{"formula": "scandium titanium nitride (ScTiN)", "sg": "Pnma", "xc": "TM", "electronic density of states near the Fermi level (within about 0.4 eV) [states/eV per atom]": 0.759}
{"formula": "Sn4S5", "sg": "I4/m", "case": "neutral Sn vacancy, 36-atom cell", "xc": "r2SCAN", "electronic density of states near the Fermi level (within about 0.4 eV) [states/eV per atom]": 0.321}
{"formula": "trirutile V2WO6", "case": "substitutional manganese impurity at the tungsten site, 1 out of 4", "xc": "PBEsol", "remark": "doubtful: the cell isn't fully relaxed", "electronic density of states near the Fermi level (within about 0.4 eV) [states/eV per atom]": 0.556, "spin polarisation near the Fermi level [%]": 45.64, "total magnetic moment per cell [μ_B]": 15.68, "maximum spin magnetic moment on a single atom [μ_B]": 3.136}
{"formula": "scandium manganese germanide (ScMnGe)", "sg": "Pnma", "xc": "PBEsol", "remark": "not the ground state", "electronic density of states near the Fermi level (within about 0.4 eV) [states/eV per atom]": 0.899, "spin polarisation near the Fermi level [%]": -21.59, "maximum spin magnetic moment on a single atom [μ_B]": 2.249}
{"formula": "CsCl-type CuPd", "case": "substitutional tin impurity at the copper site, 1 out of 16", "xc": "HSE12", "electronic density of states near the Fermi level (within about 0.4 eV) [states/eV per atom]": 0.188}
{"formula": "Mg-Y-Sc compound Mg14YSc", "sg": "P4/mmm", "xc": "HSE06", "electronic density of states near the Fermi level (within about 0.4 eV) [states/eV per atom]": 0.421}
{"formula": "iron cobalt phosphide (FeCoP4)", "sg": "P2/m", "xc": "r2SCAN", "electronic density of states near the Fermi level (within about 0.4 eV) [states/eV per atom]": 0.228, "spin polarisation near the Fermi level [%]": 10.78, "maximum spin magnetic moment on a single atom [μ_B]": 0.476}
{"formula": "ZrTe", "sg": "P-6m2", "case": "I substituting for Te, 1 in 18", "xc": "rMS-RPBEl", "electronic density of states near the Fermi level (within about 0.4 eV) [states/eV per atom]": 0.350}
{"formula": "zirconium titanium niobium nitride (Zr3Ti2NbN6)", "sg": "P3m1", "case": "substitutional carbon impurity at the nitrogen site (site 3 of 6), x_C = 4.17%", "xc": "PBEsol", "electronic density of states near the Fermi level (within about 0.4 eV) [states/eV per atom]": 0.370}
{"formula": "Rh-Co compound RhCo4", "sg": "P-6m2", "case": "substitutional iron impurity at the cobalt site (site 1 of 5), x_Fe = 12.5%", "xc": "r2SCAN", "electronic density of states near the Fermi level (within about 0.4 eV) [states/eV per atom]": 0.908, "spin polarisation near the Fermi level [%]": -60.12, "total magnetic moment per cell [μ_B]": 16.63, "maximum spin magnetic moment on a single atom [μ_B]": 2.798}
{"formula": "A15 Nb3Ge", "sg": "Pm-3n", "xc": "PBEsol+SOC", "electronic density of states near the Fermi level (within about 0.4 eV) [states/eV per atom]": 1.134}
{"formula": "titanium gallium carbide (Ti5Ga2C3)", "sg": "R-3m", "case": "substitutional silicon impurity at the gallium site, 1 out of 8", "xc": "vdW-DF2", "electronic density of states near the Fermi level (within about 0.4 eV) [states/eV per atom]": 0.348}
{"formula": "Mg-Hf-Zn compound MgHfZn2", "sg": "Fm-3m", "case": "substitutional indium impurity at the zinc site, 1 out of 16", "xc": "HSE06", "electronic density of states near the Fermi level (within about 0.4 eV) [states/eV per atom]": 0.312}
{"formula": "Ti3S4Se2", "sg": "P3m1", "xc": "HISS", "electronic density of states near the Fermi level (within about 0.4 eV) [states/eV per atom]": 0.067}
{"formula": "La3Pt7Ag2", "sg": "C2/m", "case": "neutral La vacancy (20-fold site), 36-atom cell", "xc": "rev-vdW-DF2", "electronic density of states near the Fermi level (within about 0.4 eV) [states/eV per atom]": 0.561}
{"formula": "RbO8", "sg": "P4/mmm", "case": "neutral O vacancy, 36-atom cell", "xc": "rVV10", "electronic density of states near the Fermi level (within about 0.4 eV) [states/eV per atom]": 0.431}
{"formula": "Ba2Pt3Ga", "sg": "Pmm2", "case": "neutral Pt vacancy (next to 3 Pt), 24-atom cell", "xc": "r2SCAN+SOC", "electronic density of states near the Fermi level (within about 0.4 eV) [states/eV per atom]": 0.443}
{"formula": "zirconium indium carbide (Zr3InC)", "sg": "Pm-3m", "case": "substitutional niobium impurity at the zirconium site, x_Nb = 4.17%", "xc": "TM", "electronic density of states near the Fermi level (within about 0.4 eV) [states/eV per atom]": 0.555}
{"formula": "orthorhombic PdSi", "case": "substitutional magnesium impurity at the palladium site, 1 out of 16", "xc": "TM", "electronic density of states near the Fermi level (within about 0.4 eV) [states/eV per atom]": 0.307}
{"formula": "Pd-Au-Bi compound Pd2Au2Bi", "sg": "P4/mbm", "xc": "optB88-vdW", "electronic density of states near the Fermi level (within about 0.4 eV) [states/eV per atom]": 0.437}
{"formula": "L12 SnNi3", "sg": "Pm-3m", "case": "substitutional lutetium impurity at the tin site, 1 out of 8", "xc": "MS-B86bl", "electronic density of states near the Fermi level (within about 0.4 eV) [states/eV per atom]": 0.808}
{"formula": "β-Nb2C", "sg": "P-31m", "case": "substitutional arsenic impurity at the niobium site, 1 out of 18", "xc": "HISS", "electronic density of states near the Fermi level (within about 0.4 eV) [states/eV per atom]": 0.307}
{"formula": "TiTa2NbCo8", "sg": "Pmm2", "xc": "PBEsol", "electronic density of states near the Fermi level (within about 0.4 eV) [states/eV per atom]": 1.421, "spin polarisation near the Fermi level [%]": -9.69, "maximum spin magnetic moment on a single atom [μ_B]": 0.343}
{"formula": "Fe2Co", "sg": "I4/mmm", "xc": "r2SCAN+rVV10", "electronic density of states near the Fermi level (within about 0.4 eV) [states/eV per atom]": 0.373, "spin polarisation near the Fermi level [%]": -30.82, "maximum spin magnetic moment on a single atom [μ_B]": 2.949}
{"formula": "La-Ni-In compound LaNiIn", "sg": "P31m", "case": "substitutional cadmium impurity at the indium site, 1 out of 9", "xc": "LDA", "electronic density of states near the Fermi level (within about 0.4 eV) [states/eV per atom]": 0.734}
{"formula": "zirconium titanium niobium iodide (ZrTiNb2I12)", "sg": "C2/m", "xc": "MS-B86bl", "electronic density of states near the Fermi level (within about 0.4 eV) [states/eV per atom]": 0.837, "spin polarisation near the Fermi level [%]": 21.91, "maximum spin magnetic moment on a single atom [μ_B]": 0.845}
{"formula": "Ba2MoO4", "sg": "I4/mmm", "case": "neutral Mo vacancy, 35-atom cell", "xc": "PBEsol", "electronic density of states near the Fermi level (within about 0.4 eV) [states/eV per atom]": 0.314}
{"formula": "tetragonal YC2", "sg": "I4/mmm", "case": "Si substituting for C, 1 in 16", "xc": "SCAN+rVV10", "electronic density of states near the Fermi level (within about 0.4 eV) [states/eV per atom]": 0.256}
{"formula": "Na-In compound NaIn3", "sg": "Pm-3m", "xc": "PBEsol", "remark": "doubtful", "electronic density of states near the Fermi level (within about 0.4 eV) [states/eV per atom]": 0.396}
{"formula": "SrMg6Al2", "sg": "P4/mmm", "case": "neutral Mg vacancy (site 2 of 3), 72-atom cell", "xc": "AM05", "electronic density of states near the Fermi level (within about 0.4 eV) [states/eV per atom]": 0.465}
{"formula": "Ta-Nb compound Ta2Nb9", "sg": "C2/m", "case": "neutral missing niobium atom (site 4 of 5), 33-site supercell", "xc": "r2SCAN+rVV10", "electronic density of states near the Fermi level (within about 0.4 eV) [states/eV per atom]": 1.286}
{"formula": "W-Mn-Fe compound WMnFe4", "sg": "F-43m", "case": "substitutional molybdenum impurity at the tungsten site, 1 out of 4", "xc": "N12", "electronic density of states near the Fermi level (within about 0.4 eV) [states/eV per atom]": 1.288, "spin polarisation near the Fermi level [%]": -12.53, "total magnetic moment per cell [μ_B]": 33.17, "maximum spin magnetic moment on a single atom [μ_B]": 2.842}